Calculated properties

## (110)Si/SiO₂ structure, Si vacancy (charge -2; 2.9 Å into the Si from the interface; nearest its centre are Si at 1.3 Å, Si at 2.1 Å and Si at 2.1 Å) in a stack
PBEsol on HSE06 geometries results
remark: atoms' shifts narrowly missed their lab check; one small model of the interface
defect-induced Si 2p XPS binding energy shift in the initial-state approximation for the one atom of the higher-valued of 2 types located 3.9 Å from the center of the defect: -0.43 eV
defect-induced initial-state Si 2p core-level shift for one atom 4.0 Å from the defect center: -0.68 eV

## monoclinic O₂Zr in P2₁/c, No. 14, Hf_Zr–Ge_Zr center, charge -1, spin 1/2, about C1 symmetry, nucleus: Zr with 7 O at 2.04 to 2.28 Å, 3.65 Å from the atom with the most spin
DFT-HSE06 results
remark: this charge is never the stable one; the isotropic part is numerically unsure by about 3 MHz; the isotropic part lacks core polarization
A(⁹¹Zr) principal value (smallest in magnitude): -5.35 MHz
⁹¹Zr hyperfine interaction tensor eigenvalue of second-largest magnitude: -5.97 MHz
⁹¹Zr hyperfine interaction tensor eigenvalue of greatest magnitude: -9.96 MHz

## reaction SiH3CH3* → CH3* + SiH3* on Si-terminated PtSi(011) (axes b < a < c) precovered with 4.4 PF3 per nm², cell cross-section 1.58 nm^2
harmonic transition-state theory on r2SCAN+rVV10//rev-vdW-DF2 results
remark: the same calculation in rev-vdW-DF2 missed its lab check on clean surfaces' barriers; counts from the reactant's rearranged layer; the search may have missed a lower arrangement of the layer
log10 of the reactive sticking coefficient at 300 °C, neglecting site blocking by the layer: -11.2

## bare (010) β-Ga₂O₃, C atom (in C2H5; bonded to 2 H and C, and to Ga of the surface) of reacted AlEt3 (split into C4H10Al (on Ga and O) and C2H5 (on Ga)), surface coverage 0.73 nm⁻²
PBEsol ΔSCF on r2SCAN+rVV10 geometries results
remark: not checked against measurements; the surface is metastable, as it has a lower form; other products may be lower
C 1s BE shift from C bound to 2 H, C and Al in gas-phase TEAl: 0.02 eV

## step H₂O* → OH* + H* on hfac-precovered Rh(211) (1.7 hfac/nm²), 1.78 nm² cell, hfac: hexafluoroacetylacetonate
harmonic transition-state theory on RPBE//rev-vdW-DF2 results
remark: the layer has a lower arrangement that the search missed; counts from the reactant's rearranged layer; the search may have missed a lower arrangement of the layer
base-10 logarithm of the per-site reverse rate constant in s⁻¹ at 300 °C and unit coverages: 2.9

## clean InAs(001)-β2(2×4), reaction CCl4(g) → CCl3* + Cl* (dissociative adsorption; CCl3 goes to the As atom and Cl to the In atom) at a threefold atom at the trench's edge and the dimer atom that it bears (bare In and bare As), 2.96 nm² cell
HSE06-D3(BJ)//r2SCAN+rVV10 results
remark: not checked against measurements
energy of adsorption before reaction, with negative values for bound states: -0.64 eV
E_rxn (product vs. separated reactants): -2.35 eV

## gaseous AlCpH, name: (cyclopentadienyl)hydridoaluminium
binary-encounter-Bethe (BEB) theory on G0W0 levels//ωB97X-D3(BJ) results
remark: this method missed its lab check
maximum total ionisation cross section by electron impact: 15.9 Å²

## non-crystalline In-Zn oxide of metal composition In:Zn = 1:1, O atom (bonded to 2 In and 1 Zn; 1.52 Å from the defect) at interstitial H (charge +1; as a hydroxyl; nearest metals Zn at 2.5 Å, In at 2.6 Å, In at 2.6 Å, In at 2.7 Å and In at 3.1 Å)
DFT-r2SCAN results
remark: not checked against measurements; a learned potential made the glass; includes a lasting rearrangement of the glass; without the cell's charged background, about 0.2 eV higher per unit of positive charge; with the core hole its sign may differ
initial-state O 1s core-level shift (CLS) from the mean O binding energy in the defect-free film: 0.36 eV
change in the atom's initial-state O 1s binding energy on introducing the defect: 0.29 eV